ReWTi (P4mm, tetragonal) / r2SCAN / formation energy from the elements: -0.3 eV/atom
Ti₂HfN₂ (R3̄m, rhombohedral) / r2SCAN / bulk modulus: 219 GPa